First-principles data

Calculations on La6SiAs2S3 (C2/m) with r2SCAN+rVV10 yield a worst-axis resistivity scaling figure of merit ρ_0 × λ of 27.7 ×10⁻¹⁶ Ω m². Calculations on Cu2OSe (Cmcm) with DFT-r2SCAN yield a worst-axis resistivity scaling figure of merit ρ_0 × λ of 29.2 ×10⁻¹⁶ Ω m².